Calculated properties

| Compound | Space group | System | Method | Remark | Computed band gap [eV] |
|---|---|---|---|---|---|
| Li3AgLu4S8 | P-3m1, #164 | - | r2SCANh | - | 2.51 |
| InGa2AlAs4 | Pm, #6 | uniaxial [100] strain of -0.75% | LDA | doubtful: the gap is so narrow that the bands may be crossed or inverted | 0.10 |
| Sr2CdPd4Sb3 | P-4m2, #115 | - | r2SCAN | - | 0.00 |
| Si3C2Sn | P3m1, #156 | at 12 GPa | HSE06 | - | 0.00 |
| YFeGa | P4/nmm | - | rSCAN | - | 0.00 |
| AgGaSeTe | R3m | - | rVV10 | - | 0.00 |
| Ti4MoSe8 | C2/m, #12 | - | r2SCAN | - | 0.00 |
| KCuC2N2 | R-3m, #166 | - | HSE06 | - | 4.62 |
| Li2AgAuP4 | P1, #1 | - | PBEsol | doubtful: the gap is so narrow that the bands may be crossed or inverted | 0.10 |
| Yb4Sb2O | I4/mmm, #139 | - | PBEsol | 4f levels left out | 0.41 |
| Cs2TlCl5 | I4mm, #107 | uniaxial [110] strain of +0.75% | HSE06 | - | 3.62 |
| CdHgZn4Te6 | P3m1 | - | GW (G0W0 from r2SCAN) | - | 1.33 |